compound & system & method & remark & result \\
\hline
(2×1) Si(100) with one hydrogen atom chemisorbed on each atom of the surface dimers & etch step (*Si)2(*SiH)Si• + F2(g) → (*Si)2(*SiH)SiF + F(g) (the dangling bond taking F from F2), 1.18 nm² surface cell & rev-vdW-DF2//r2SCAN+rVV10 & r2SCAN+rVV10 missed its lab check on barriers; no saddle was found; other bonds change too; semilocal DFT tends to lower or remove radicals' barriers & ΔE$_{overall}$ (maximum of later-state minus earlier-state energy, incl. desorption) 4.10 eV \\
α-cristobalite SiO2(101) with 4.9 single silanols per nm² & reaction O-Mn(iPr-amd)* + HCOOH → O-Mn(O2CH)* + HiPr-amd (co-reactant's ligand exchange; following O-H* + Mn(iPr-amd)2 → O-Mn(iPr-amd)* + HiPr-amd; the grafted Mn is bonded to one O and one OH of the surface; iPr-amd = N,N'-diisopropylacetamidinato), 1.63 nm² cell & ωB97M-V//r2SCAN+rVV10 & r2SCAN+rVV10 missed its lab check on barriers; no saddle was found; the barrier from the intact adsorbed state is unknown & ΔE‡_overall, largest rise from any state to a subsequent one, desorption step included 1.66 eV \\
fluorine ingress at the (110) face of rhodium & from the most stable adsorbed state of F to its most stable absorbed state at depth ≤ 2.15 Å, at 1.6 atoms/nm² & r2SCAN+rVV10 on rescaled rev-vdW-DF2 geometries & not checked against measurements; the saddle leads to a state with a displaced host atom & overall energy barrier without zero-point correction 4.69 eV \\
hydroxylated α-Al$_2$O$_3$(0001) surface bearing 15.3 bridging OH per nm² & reaction O-H* + WCl6 → O-WCl5* + HCl (first ligand exchange), 1.37 nm² supercell & r2SCAN+rVV10 & this method missed its lab check on barriers; a higher saddle may lie on the way; other bonds change too; the saddle covers only a later part of the step & effective activation barrier E$_{eff}$ (maximum height of any state above any preceding state, desorption included) 0.52 eV \\